Simulation summary

1. adsorbed layer of CH3C on Si-terminated NbSi2(10-12), slab cell with a surface area of 1.53 nm²: rev-vdW-DF2 work function (0.7 per nm²) 4.83 eV, mean Bader charge per adsorbate (0.7 per nm²) -1.63 e, work function (2.6 per nm²) 4.49 eV, mean Bader charge per adsorbate (2.6 per nm²) -1.59 e, work function (3.9 per nm²) 4.27 eV, mean Bader charge per adsorbate (3.9 per nm²) -1.51 e
2. gas-phase conversion of SiHCl3 to SiCl3I via protonolysis by HI with release of H2: ωB97M-V//ωB97X-D3(BJ) (remark: this method missed its lab check on activation energies) activation enthalpy at 298 K (from separated reactants, singlet path) 188.6 kJ/mol
3. carbon (space group Fd-3m), Cu interstitial: HSE06 (remark: a lower state may be missing; this method missed its lab check on levels) zero phonon line (hole capture at charge 0) 3.28 eV, relaxation energy (hole capture at charge 0) 0.58 eV, mean phonon energy (hole capture at charge 0) 59 meV, classical barrier to nonradiative capture (hole capture at charge 0) 3.11 eV, emission peak if radiative (hole capture at charge 0) 2.70 eV, emission width at 300 K (hole capture at charge 0) 0.49 eV
4. CO adlayer on the Si/Ti-terminated C54-TiSi2(131) surface (a < b < c), slab cell with a surface area of 1.11 nm²: r2SCAN+rVV10//rev-vdW-DF2 (remark: not checked against measurements) mean adsorption energy per adsorbate (negative if bound) (12.7 per nm²) -1.05 eV
5. wz-ZnO with a cation-site Mg concentration of 25%, σ = 0, single SQS configuration, Zn36Mg12O48: r2SCAN (remark: the same calculation in r2SCAN+rVV10 missed its lab check) optical permittivity perpendicular to c 3.77, optical permittivity along c 3.84
6. wurtzite GaN with 25% Mg and 12.5% Ta on the cation sublattice, σ = 0, single SQS configuration, Ga30Mg12Ta6N48: PBEsol (remark: not checked against measurements) electromechanical coupling kt² 5.3 %
7. clean Si(001)-(2×1), reaction SiH4(g) → SiH3* + H* (dissociative adsorption; SiH3 goes to the As atom and H to the Si atom) at the two atoms of one dimer (bare Si and bare As), in-plane supercell area 2.36 nm²: transition-state theory on rev-vdW-DF2//r2SCAN+rVV10 (remark: r2SCAN+rVV10 missed its lab check on barriers) log10 of the rate of crossing the barrier in s⁻¹ (from the gas at 1 Torr, per free site, 400 °C) 0.5, log10 of the rate of crossing the barrier in s⁻¹ (from the gas at 1 Torr, per free site, 600 °C) 1.1, log10 of the rate of crossing the barrier in s⁻¹ (from the gas at 1 Torr, per free site, 800 °C) 1.6, log10 of the rate of crossing the barrier in s⁻¹ (from the gas at 1 Torr, per free site, 1000 °C) 1.9
8. SiH3F on Si-terminated tetragonal MoSi2(112): r2SCAN+rVV10//rev-vdW-DF2 (remark: the same calculation in rev-vdW-DF2 missed its lab check) adsorption energy (negative if bound) -0.30 eV, formation energy (against HF(g), SiH4(g) and H2(g)) -1.46 eV
9. MeSO3H adsorbed on Si(100)-(2×1), with one Cl on each dimer atom, 0.85 intact molecules per nm²: r2SCAN+rVV10 deformation energy of the surface 0.00 eV, deformation energy of the adsorbate 0.01 eV, interaction energy of the deformed adsorbate and surface -0.33 eV, nonlocal dispersion term of the adsorption energy -0.17 eV
10. Bi cluster with 6 atoms on Mo(110), no reaction with the surface: r2SCAN+rVV10 (remark: this method missed its lab check) energy of the heaped or upright form less the flat-lying form 4.90 eV
11. bare (0001) surface of α-Al2O3, ordered monolayer of the thiol C6H6S (R-SH → RS* + H*, R = phenyl, H* on a surface anion): rev-vdW-DF2 (remark: not checked against measurements; a small difference, which magnifies errors) reaction energy per added molecule (on going from 2.56 to 3.41 per nm², negative if favourable) -1.1 eV, reaction energy per added molecule (on going from 3.41 to 5.11 per nm², negative if favourable) -0.7 eV
12. rhodium (space group Fm-3m), compressive loading in the [111] direction, uniaxial stress state: RPBE (remark: past the first instability in r2SCAN) true compressive stress (at 18% compressive strain) 48.1 GPa
13. unsupported (001) nanosheet comprising 4 cationic layers of antipolar Pbca-ZrO2, Miller indices referred to a 10.1 × 5.3 × 5.1 Å cell, clean surface: r2SCAN+rVV10 (remark: not checked against measurements) energy of the crystal that it was cut from relative to the bulk monoclinic (P21/c) phase 21.0 meV per cation
14. Ru(0001) covered by one pseudomorphic Pd monolayer: PBEsol (remark: the added element's arrangement is assumed) work function 5.16 eV
15. wurtzite GaN with Zn on 8.33% of the cation sites and O on 8.33% of the anion sites, stress-free, one quasi-random Ga44Zn4N44O4 cell: PBEsol (remark: not checked against measurements) electromechanical coupling kt² 1.6 %
16. (10-10) surface of AlN with one OH bonded to each outermost aluminum atom and one H to each outermost nitrogen atom, etch step *Al + *OH + HCl(g) → *Al-Cl + H2O(g) (HCl turning OH into H2O), A_cell = 0.93 nm²: rev-vdW-DF2//r2SCAN+rVV10 (remark: not checked against measurements; a higher saddle may lie on the way; the saddle covers only a later part of the step; the surface is metastable, as it has a lower form) activation barrier (from the start of the path) 0.59 eV, transition-state energy (relative to the separated reactants) -0.08 eV
17. amorphous Ga-Zn mixed oxide with a molar Ga-to-Zn ratio of 1:1, Zn atom (bonded to 4 O at 1.94 to 2.18 Å), pristine structure from quench run 2: r2SCAN with semicore states (remark: such values missed their lab check; a learned potential made the glass) quadrupole coupling C_Q of ⁶⁷Zn 25.4 MHz
18. monoclinic hafnium oxide, O-site F adjacent to a H interstitial, on O bonded to 3 Hf at 2.08 Å on average, magnetization 1 μB per cell at charge -1 and 0 μB per cell at charge -2, not the lowest-energy form at charge -2: r2SCAN (remark: one charge is never the lowest (negative U); one charge would lose its carrier to a band; this method missed its lab check) transition level above valence band (-1/-2) 4.87 eV, transition level below conduction band (-1/-2) -0.28 eV
19. CClI2⁻ + Cl dissociation channel of electron attachment to an isolated CCl2I2 molecule: PBE0-D3(BJ)//ωB97X-D3(BJ) (remark: not checked against measurements) thermochemical threshold energy at 0 K 0.55 eV
20. 2H-phase MoS2 (P63/mmc) with 12.5% substitution of V for Mo (dopant density 2.3×10²¹ cm⁻³), layered bulk, periodic dopants (q = 0), undoped r2SCAN+rVV10 cell, w/o SOC: LAK on r2SCAN+rVV10 geometries (remark: not checked against measurements) Fermi level below the valence band edge (undoped host with as many holes in rigid bands) 0.719 eV, density of states at the Fermi level (undoped host with as many holes in rigid bands) 8e+21 per eV per cm³
21. O2 molecule at an interstitial site in amorphous InGaZnO with an In:Ga:Zn ratio of 1:2:1, site: beside a void, form at q = 0: triplet O2, metal bonds: none on either O: HSE06 (relaxed in HSE06) (remark: a learned potential made the glass; not checked against measurements, and a related check on crystals missed; one site in one model) effective correlation energy U 0.47 eV
22. C2H4/Ge(100)-p(2×2), clean surface with buckled dimers, 0.78 intact molecules per nm²: r2SCAN+rVV10 net Bader charge on the adsorbate -0.54 e, vacuum level shift on adsorption -0.28 eV
23. a-SiO2-coated a-InGaZnO4, O vacancy with added H (charge +3; 1.2 Å into the amorphous InGaZnO4 from the interface; nearest its centre are H at 0.0 Å, O at 1.0 Å and O at 1.8 Å) in a stack: PBEsol on HSE06 geometries (remark: atoms' shifts narrowly missed their lab check; one small model of the interface; includes a wider rearrangement of the stack; atoms move off their sites; the passivant doesn't stay bonded at the defect) initial-state O 1s binding-energy shift caused by the defect (one atom 1.0 Å from the defect's centre) 1.17 eV, initial-state O 1s binding-energy shift caused by the defect (one atom 1.8 Å from the defect's centre) 0.82 eV, initial-state Ga 2p binding-energy shift caused by the defect (one atom 2.2 Å from the defect's centre) 0.75 eV, initial-state O 1s binding-energy shift caused by the defect (one atom 2.2 Å from the defect's centre) 0.88 eV, initial-state In 3d binding-energy shift caused by the defect (one atom 2.6 Å from the defect's centre) 0.65 eV, initial-state O 1s binding-energy shift caused by the defect (one atom 2.8 Å from the defect's centre, the lower in value of 2 sorts there) 0.49 eV
24. low-density a-InGaZnO4 model with ρ = 4.75 g·cm⁻³, O atom (bonded to 2 In and 1 Zn; 2.74 Å from the defect) at an O vacancy holding one H (charge +1; as H on metal; the missing O was bonded to 2 In and 1 Zn; nearest metals In at 1.7 Å, In at 2.4 Å, Ga at 3.1 Å, Zn at 3.3 Å and In at 3.6 Å): HSE06 on r2SCAN geometries (remark: such values missed their lab check; a learned potential made the glass) quadrupole coupling C_Q of ¹⁷O 5.33 MHz
25. gas-phase dissociative electron attachment e⁻ + AlH2(NEtMe) → AlH2 + NEtMe⁻: CCSD(T)//ωB97X-D3(BJ) (remark: not checked against measurements) thermochemical threshold energy at 0 K 3.47 eV
26. hafnium silicate (space group I41/amd), Hf-site Ta: HSE06 (remark: spin-orbit coupling matters here, and is left out; less sure for a partly filled d or f shell; the host's gap may be too narrow; this method missed its lab check) transition level above valence band (+1/0) 4.78 eV, transition level below conduction band (+1/0) 2.44 eV, transition level above valence band (0/-1) 6.44 eV, transition level below conduction band (0/-1) 0.78 eV
27. AlHCl2* → AlHCl* + Cl* on the Al-terminated Al3Ti(110) surface: r2SCAN+rVV10//rev-vdW-DF2 (remark: this method puts whole depositions too far uphill) reaction energy (each species adsorbed separately) 0.33 eV
28. gaseous SnCl2(OMe)⁺, singlet, cation of: dichloro(methoxo)tin: ωB97X-D3(BJ) Hirshfeld charge on the Sn atom 0.94 e, least positive Hirshfeld charge on one Cl atom 0.02 e, most positive Hirshfeld charge on one Cl atom 0.04 e, Hirshfeld charge on the methoxo ligand 0.00 e
29. Mo atom occupying an Nb site in amorphous NbN, site-averaged: r2SCAN (remark: not checked against measurements; a learned potential made the glass; the electronic state varies in some hops; sites were chosen for an easy hop of the host's atom) barrier to hop into a neighbouring Nb vacancy 1.39 eV, activation energy of the vacancy hop relative to Nb's own (barrier difference less binding) 0.14 eV
30. CCl⁻ + H dissociation channel of electron attachment to an isolated CHCl molecule: CCSD(T)//ωB97X-D3(BJ) (remark: not checked against measurements; a ground state's spin is unsure; spin-contaminated) thermochemical threshold energy at 0 K 2.13 eV
31. gas-phase reaction Nb(OtBu)5 → Nb(OtBu)4 + OtBu: PBE0-D3(BJ) Nb-O distance to the leaving ligand in the reactant 1.921 Å, total Wiberg-Mayer bond order to the leaving ligand 0.86, relaxed force constant of the bond that breaks 290 N/m, Bader charge on the leaving ligand in the reactant -0.59 e, electronic dissociation energy to unrelaxed fragments 480 kJ/mol
32. NiSi(111) slab with one Sc atom substituted at the Si site 4.9 Å below its Ni/Si-terminated surface, indices refer to a cell with b < a < c: rev-vdW-DF2 height of Sc above the clean surface's top atoms -4.68 Å, displacement of Sc from the lattice site 0.33 Å, distance from Sc to the nearest Ni 2.45 Å, distance from Sc to the nearest Si 2.80 Å, Bader charge of Sc 1.41 e, largest displacement of a host atom 0.44 Å